Calculated properties

cubic yttrium(III) oxide, defect pair of interstitial H and interstitial H (H_i–H_i), charge 0, C1 symmetry, local vibrational mode: the 6th highest of 6, a bend or wag of H across its bond to O
functional: DFT-r2SCAN
remark: the structure may be metastable in r2SCAN
kinetic energy distribution (KED) fraction of the mode for the defect H nearest O: 0.92
modal KE fraction (O neighbour, 0.98 Å from defect H): 0.03
displacement angle θ from ⟨110⟩ (defect H nearest O): 12 deg

the reaction Ta((CH3)3CN)(N(CH3)2)3* → Ta(N(CH3)2)3* + (CH3)3CN* on N-terminated ε-TaN(10-11)
functional: harmonic transition-state theory on RPBE//rev-vdW-DF2
remark: a much lower path may exist
log10 of the rate constant of the forward reaction in s⁻¹ at 200 °C: -1.7
log10 of the rate constant of the forward reaction in s⁻¹ at 300 °C: 0.8
log10 of the rate constant of the forward reaction in s⁻¹ at 400 °C: 2.7
log10 of the site-normalized backward rate constant in s⁻¹ at unit coverages, 300 °C: -12.4
log10 γ at 300 °C, γ = reaction probability per gas-surface collision: -13.7

interstitial Ti in amorphous SiO2, charge 0, mean over cells' lowest sites
functional: HSE06 on r2SCAN geometries
remark: not checked against measurements; a learned potential made the glass
solution energy (atomic Ti reference): -2.95 eV

cation-terminated In0.5Ga0.5As(001)/Al2O3 heterostructure, Ga atom (bonded to 2 O at 1.84 to 1.85 Å and 2 As at 2.42 to 2.46 Å; 1.9 Å from the defect's centre; 0.9 Å into the In0.5Ga0.5As from the interface) at an O vacancy (charge +2; at the interface) in a stack
functional: PBEsol ΔSCF on HSE06 geometries
remark: atoms' shifts narrowly missed their lab check; one small model of the interface; the alloy is an ordered stand-in
Ga 2p BE shift vs. the same atom without the defect: 0.37 eV
initial-state Ga 2p binding energy shift relative to the same atom in the defect-free structure: 0.40 eV
Ga 2p chemical shift due to final-state effects, relative to the same atom in the defect-free system: -0.03 eV